Task: estimate the GGA-PBEsol result for chalcopyrite CGSe ((110) in-plane biaxial strain of -0.8%).
Answer: onset of strong absorption (10 per μm) 1.526 eV, reflectance at 589 nm 34.51 %, refractive index at 589 nm 3.172, extinction coefficient at 589 nm 1.403, refractive index at 193 nm 2.045 and extinction coefficient at 193 nm 2.072
In the lab, unstrained CuGaSe2 (I-42d) shows a refractive index of 2.97 (single crystal, at 810 nm).

Q: What does HSE give for ZnHgMg2S4 [#8] ((010) in-plane biaxial strain of -1.5%)?
A: The onset of strong absorption (10 per μm) is 3.504 eV, the reflectance at 589 nm is 15.65 %, the refractive index at 589 nm is 2.309, the extinction coefficient at 589 nm is 0.000, the refractive index at 193 nm is 2.783 and the extinction coefficient at 193 nm is 0.826.

Task: estimate the r²SCAN+rVV10 result for H4CrO2I2 [#53] (at 2.5 gigapascals).
Answer: onset of strong absorption (10 per μm) 3.520 eV, reflectance at 589 nm 12.91 %, refractive index at 589 nm 2.121, extinction coefficient at 589 nm 0.041, refractive index at 193 nm 2.315 and extinction coefficient at 193 nm 0.819

Task: estimate the r²SCAN+D3(BJ) result for ruthenium tetraoxide [#15].
Answer: onset of strong absorption (10 per μm) 2.803 eV, reflectance at 589 nm 23.22 %, refractive index at 589 nm 2.860, extinction coefficient at 589 nm 0.000, refractive index at 193 nm 1.759 and extinction coefficient at 193 nm 1.469

Q: What does r²SCAN-L give for SrAsH [#160] ((0001) in-plane biaxial strain of +1.5%)?
A: The onset of strong absorption (10 per μm) is 2.108 eV, the reflectance at 589 nm is 30.34 %, the refractive index at 589 nm is 3.384, the extinction coefficient at 589 nm is 0.462, the refractive index at 193 nm is 1.808 and the extinction coefficient at 193 nm is 1.805.

Q: What does GGA-PBEsol give for BiCd2SbO6 [#148] (constrained to the Zn2BiSbO6 lattice)?
A: The onset of strong absorption (10 per μm) is 2.977 eV, the reflectance at 589 nm is 19.31 %, the refractive index at 589 nm is 2.568, the extinction coefficient at 589 nm is 0.014, the refractive index at 193 nm is 2.061 and the extinction coefficient at 193 nm is 1.106.

Q: What does HSE give for LiRbGeF6 [#149]?
A: The onset of strong absorption (10 per μm) is 9.523 eV, the reflectance at 589 nm is 2.090 %, the refractive index at 589 nm is 1.338, the extinction coefficient at 589 nm is 0.000, the refractive index at 193 nm is 1.390 and the extinction coefficient at 193 nm is 0.000.

Task: estimate the GGA-PBEsol result for GaCrCo2O6 [#146] (under biaxial strain of +1.6% in the (0001) plane, other dimensions fixed).
Answer: onset of strong absorption (10 per μm) 0.673 eV, reflectance at 589 nm 39.24 %, refractive index at 589 nm 1.958, extinction coefficient at 589 nm 2.035, refractive index at 193 nm 1.744 and extinction coefficient at 193 nm 1.594

Q: What does r²SCAN give for Li2Ge2Se3 [C2/m]?
A: The onset of strong absorption (10 per μm) is 1.660 eV, the reflectance at 589 nm is 43.15 %, the refractive index at 589 nm is 4.451, the extinction coefficient at 589 nm is 1.266, the refractive index at 193 nm is 1.488 and the extinction coefficient at 193 nm is 1.756.

Task: estimate the DSH result for elemental sulfur [#63].
Answer: onset of strong absorption (10 per μm) 2.662 eV, reflectance at 589 nm 26.56 %, refractive index at 589 nm 3.127, extinction coefficient at 589 nm 0.001, refractive index at 193 nm 1.219 and extinction coefficient at 193 nm 0.235
Experimentally, S (α, orthorhombic, Fddd) has a refractive index of 2.0377 (at 589 nm, orthorhombic).

Q: What does r²SCAN give for Cd2Sn2S3Se [#25] (constrained to the Pb2Cd2S3Se lattice)?
A: The onset of strong absorption (10 per μm) is 1.844 eV, the reflectance at 589 nm is 33.96 %, the refractive index at 589 nm is 3.401, the extinction coefficient at 589 nm is 1.109, the refractive index at 193 nm is 1.345 and the extinction coefficient at 193 nm is 1.952.

Q: What does r²SCAN0 give for Al2B6N5P3 [#156] (+2% [1-100] uniaxial strain, lateral dimensions fixed)?
A: The onset of strong absorption (10 per μm) is 5.075 eV, the reflectance at 589 nm is 17.80 %, the refractive index at 589 nm is 2.459, the extinction coefficient at 589 nm is 0.000, the refractive index at 193 nm is 3.140 and the extinction coefficient at 193 nm is 0.564.